Calculated properties

lead palladium oxide (Pb2PdO6) (No. 58); r2SCAN; heat of formation -0.79 eV atom⁻¹
Ti3CrAl2 intermetallic (No. 65); r2SCAN; nearest-neighbour bond length d(Ti–Cr) 2.62 Å; nearest-neighbour bond length d(Ti–Al) 2.68 Å
ZrNiAl2 (Cmcm); r2SCAN; Im ε_inter at ħω = 3 eV 13; Im ε_inter at ħω = 5 eV 11
Rh6Sn5B2 (P-62m); r2SCAN; electron occupation of the 2p subshell per boron atom 2.4; centroid of the occupied B 2p PDOS (E_F = 0) -4.84 eV
Ta7Nb3 (P21/m); r2SCAN; average volume per atom 18.0 Å3/atom
Rh4CuAl3 intermetallic (No. 166); r2SCAN; CIE L* 75; a* (CIELAB colour) 5; CIELAB b* -1; C*_ab 5
La2Pt4InSn intermetallic (No. 164); r2SCAN; electron occupation of the 5s subshell per indium atom 1.2; centroid of the occupied In 5s PDOS (E_F = 0) -6.30 eV; electron occupation of the 5p subshell per indium atom 2.0; centroid of the occupied In 5p PDOS (E_F = 0) -3.47 eV; electron occupation of the 5s subshell per tin atom 1.4; centroid of the occupied Sn 5s PDOS (E_F = 0) -8.14 eV
Ba12Ag6Au intermetallic (No. 148); r2SCAN; average volume per atom 46.9 Å3/atom